VPt3 (P63/mmc), no spin by WC (remark: doubtful: it includes the strain energy of another functional's geometry) -> energy relative to the ferromagnetically initialized configuration 14.19 meV per V atom
SnV2ZrSe8 (P-3m1, #164), magnetic moments reversed on every other (0001) plane by DFT-LDA (remark: doubtful: it includes the strain energy of another functional's geometry) -> energy relative to the ferromagnetically initialized configuration -0.27 meV per V atom